Computed values

| Formula | Symmetry | Case | Functional | Remark | Result |
|---|---|---|---|---|---|
| aluminum nitride (AlN) | - | interstitial silicon (Siᵢ) | r2SCAN with HSE06 band edges | a lower state may be missing | lowest stable charge state -2 e |
| Si | Fd-3m | in tension along [211], other stresses relaxed | r2SCAN | - | E_strain at tensile strain ε = 15% 206.9 meV atom⁻¹; E_strain at tensile strain ε = 17.5% 269.2 meV atom⁻¹; E_strain at tensile strain ε = 20% 334.2 meV atom⁻¹; E_strain at tensile strain ε = 22.5% 399.3 meV atom⁻¹; E_strain at tensile strain ε = 25% 462.0 meV atom⁻¹ |